First-principles data

Calculations on GeN4Si2 (space group Pm, monoclinic) (-3.6% biaxial strain parallel to (100), zero out-of-plane strain) with LDA yield an average nearest-neighbor distance ⟨dNN⟩ of 1.704 Å, a shortest Si–neighbor distance in the first coordination shell of 1.683 Å and a longest Si bond length in the first coordination shell of 1.721 Å.

With PBE, we obtain for CoMnNi6 (space group Pmm2, orthorhombic) (uniaxial strain ε = +3% along [001]) a DOS within ~0.2 eV of EF of 1.158 states/eV per atom, a spin polarization near EF of -63.94 %, a maximum spin magnetic moment on a single atom of 3.267 μB, a strain energy per atom of 6.679 meV per atom and an applied uniaxial stress (σ > 0 for tension) of 6.400 GPa.

With rev-vdW-DF2, we obtain for AgCuSn2 (space group P4mm) a ΔHf of 0.07 eV atom⁻¹.

Calculations on GeI3Na (space group P2_1/m, monoclinic) with PBE yield a ΔHf of -0.79 eV atom⁻¹.

Calculations on AlBiO3 (space group R-3, rhombohedral) (+2.4% biaxial strain parallel to (0001), zero out-of-plane strain) with PBE+D3(BJ) yield a calculated minimum direct energy gap of 3.268 eV.

Calculations on HfS5SeTi2 (space group P3m1, trigonal) with r2SCAN+rVV10 (remark: doubtful) yield a DOS within ~0.2 eV of EF of 0.072 states/eV per atom.

Calculations on MoS2Te2V (space group P3m1, trigonal) with PBE+D3(BJ) yield a DOS within ~0.2 eV of EF of 0.278 states/eV per atom, a spin polarization near EF of -57.32 % and a maximum spin magnetic moment on a single atom of 0.698 μB.

With PBE, we obtain for AsGaSn2Y2 (space group Amm2, orthorhombic) (-2.4% strain along [100], no Poisson relaxation) an average nearest-neighbor distance ⟨dNN⟩ of 2.953 Å, a shortest Y–neighbor distance in the first coordination shell of 2.920 Å and a longest Y bond length in the first coordination shell of 3.421 Å.

With PBE, we obtain for BiLi2NbO6 (space group R-3, rhombohedral) ((0001) plane strained biaxially by +3%) a strain energy per atom of 11.48 meV per atom and a mean biaxial stress (tension positive) of 5.170 GPa.

Calculations on LuO8Ta2Y (space group C2, monoclinic) with PBE yield a mean Lu-site bond distance (CN = 8) of 2.351 Å.

Calculations on HgTe6Zn5 (space group Pm, monoclinic) with r2SCAN yield a ΔHf of -0.49 eV atom⁻¹.

Calculations on an isolated sheet of GaInSe3 (uniaxial strain of +2% in the sheet plane, transverse to the shortest primitive vector, no Poisson relaxation) with PBE (remark: doubtful) yield an EA of 5.88 eV.

With PBE, we obtain for GeHgLi2O4 (space group C222_1, orthorhombic) an electron effective mass of 0.39 m0.

With PBE, we obtain for CdHgSeTe (space group P3m1, trigonal) (remark: doubtful: it includes the strain energy of another functional's geometry) a ΔHf of -0.32 eV atom⁻¹.

With LDA, we obtain for Al2PAs (space group P-4m2) an elastic tensor component C33 of 122.1 GPa, an elastic tensor component C44 of 59.25 GPa, a νH of 0.262, a Vickers hardness (empirical model) of 6.943 GPa, a longitudinal sound velocity vl (polycrystalline) of 6.741 km/s and a vt (polycrystal) of 3.826 km/s.

With SevenNet-0 (machine-learned potential), we obtain for Ag2AsO3F (space group C2/c) a softest optical mode frequency at q = 0 (negative if unstable) of 16.91 1/cm.